Within r2SCAN meta-GGA, a neutral magnesium-site vacancy (V_Mg) (14-fold site) in AlMg3Sr4 in P4/mmm (supercell of 32 atoms) is found to have a density of states within about 0.4 eV of the Fermi level of 0.765 states/eV per atom. Within HSE06 hybrid DFT, a nickel substitutional on iron (Ni_Fe) in τ4-Al3FeSi2 in Pbcn (substituted fraction x = 1/4) is found to have a density of states within about 0.4 eV of the Fermi level of 0.168 states/eV per atom.